DFT results

We ran r2SCAN+U on monoclinic RuCoSr<sub>2</sub>O<sub>6</sub> (space group C2/m) and found that its elastic constant (C46) is -11.9 GPa.